At the AFQMC level, GaAl2Li3O6 (No. 8) shows a cohesive energy per atom of 5.127 eV/atom.

At the AFQMC level, Sr2SI2 (C2/m) shows a cohesive energy per atom of 3.975 eV/atom.

According to AFQMC, S (No. 154) has a cohesive energy per atom of 2.961 eV/atom. Experiment gives S (Fddd) a cohesive energy of 2.88 eV per atom (heat of sublimation at 298 K).

According to AFQMC, wurtzite AlAs has a cohesive energy per atom of 3.901 eV/atom. When AlAs (F-43m) is measured, the cohesive energy is 3.78 eV per atom.